DFT results

## Cu3Ti-type Cu₃Sn, (101) top surface, current along [010], single crystal with fully diffuse surfaces, with the a axis shorter than b
r2SCAN + a Boltzmann size-effect model results
remark: not checked against measurements; its bulk resistivity comes from a calculation that missed its lab check
square-wire resistivity at 295 K (5 nm wide): 23.1 μΩ cm
square-wire resistivity at 295 K (10 nm wide): 14.8 μΩ cm
square-wire resistivity at 295 K (20 nm wide): 10.5 μΩ cm

## ZrSi2-type LuGe₂, (011) top surface, current in that plane and perpendicular to [100], single crystal with fully diffuse surfaces
r2SCAN + a Boltzmann size-effect model results
remark: not checked against measurements; its bulk resistivity comes from a calculation that missed its lab check
square-wire resistivity at 295 K (5 nm wide): 95.8 μΩ cm
square-wire resistivity at 295 K (10 nm wide): 69.0 μΩ cm
square-wire resistivity at 295 K (20 nm wide): 56.0 μΩ cm

## C49 titanium disilicide, (101) top surface, current in that plane and perpendicular to [10-1], single crystal with fully diffuse surfaces
r2SCAN + a Boltzmann size-effect model results
remark: not checked against measurements; its bulk resistivity comes from a calculation that missed its lab check
square-wire resistivity at 295 K (5 nm wide): 136 μΩ cm
square-wire resistivity at 295 K (10 nm wide): 86.8 μΩ cm
square-wire resistivity at 295 K (20 nm wide): 61.4 μΩ cm

## epsilon-NiIn, averaged over orientations, single crystal with fully diffuse surfaces
RPBE + a Boltzmann size-effect model results
remark: not checked against measurements; its bulk resistivity comes from a calculation that missed its lab check
square-wire resistivity at 295 K (5 nm wide): 76.8 μΩ cm
square-wire resistivity at 295 K (10 nm wide): 48.9 μΩ cm
square-wire resistivity at 295 K (20 nm wide): 34.4 μΩ cm
square-wire resistivity at 295 K (50 nm wide): 25.5 μΩ cm